Computed values

[a collision-limit estimate on PBE0-D3(BJ)] gas-phase reaction Ni(CO)3(OH2) → Ni(CO)3 + H2O (remark: not checked against measurements; at the collision or kT/h limit): maximum possible log10 k∞ at 200 °C, k∞ in s⁻¹ = 13.0, maximum possible log10 k∞ at 300 °C, k∞ in s⁻¹ = 13.1, maximum possible log10 k∞ at 400 °C, k∞ in s⁻¹ = 13.1
[r²SCAN] amorphous indium-gallium oxide (3:1 In:Ga), O atom (bonded to 3 In and 1 Ga; 2.67 Å from the defect) at an O vacancy holding one H (charge -1; as H on metal; the missing O was bonded to 3 In and 1 Ga; nearest metals Ga at 1.3 Å, In at 1.7 Å, In at 2.6 Å, In at 2.6 Å and In at 3.7 Å) (remark: not checked against measurements; a learned potential made the glass; metals trap two of the electrons, and in HSE06 such forms are almost never as stable as charge +1; without the cell's charged background, about 0.2 eV higher per unit of positive charge; with the core hole its sign may differ): initial-state oxygen 1s core-electron binding energy minus its mean value in the film without defects = 0.27 eV, O 1s BE shift (initial state only, same atom, defective minus pristine) = 0.07 eV
[HSE06 (partly with r2SCAN force constants) + T-matrix and Boltzmann transport] zinc-blende BAs, H interstitial, charge 0, 1 unpaired e⁻, defect conc. 1E20/cm³ (remark: the same calculation in r2SCAN missed its lab check; leaves out scattering by the defect's spin or reorientation; from a small supercell, whose images affect the defect strongly; rough, as an atom is too loosely held to be harmonic): mean phonon-defect scattering rate τ⁻¹ at a frequency of 1.5 THz = 0.25 ns⁻¹, mean phonon-defect scattering rate τ⁻¹ at a frequency of 2 THz = 0.94 ns⁻¹, mean phonon-defect scattering rate τ⁻¹ at a frequency of 3 THz = 9.7 ns⁻¹, mean phonon-defect scattering rate τ⁻¹ at a frequency of 4 THz = 95 ns⁻¹, mean phonon-defect scattering rate τ⁻¹ at a frequency of 6 THz = 41 ns⁻¹, mean phonon-defect scattering rate τ⁻¹ at a frequency of 8 THz = 28 ns⁻¹
[PBE0-D3(BJ) on r2SCAN+rVV10 geometries] a-SiOC (9 at.% C, H-free, Si₄₂C₁₀O₆₄ supercell), reaction Si-C + H2 → Si-H + H-C of one molecule with one Si-C bond, single site chosen for low TS energy, bond length: 2.05 Å, attacked Si coordination: 2 O + 2 C, leaving C coordination: 4 Si, angles to the bond at that C: 100°, 101°, 113° (remark: not checked against measurements; the glass is a bond-switching model): reactant complex energy with respect to the isolated molecule and the empty glass = -0.14 eV